DFT-PBEsol run on In12P6BiSb4As (Cm) finished: density = 5.472 g/cc, mean nearest-neighbour distance = 2.613 angstrom, lattice parameter a = 14.55 angstrom, lattice parameter b = 13.09 angstrom, c lattice constant = 7.555 angstrom, cell angle beta (conventional cell) = 99.99 °
DFT-PBEsol run on orthorhombic Pb3CGe2 (F222) finished: V/N = 26.8 Å^3/atom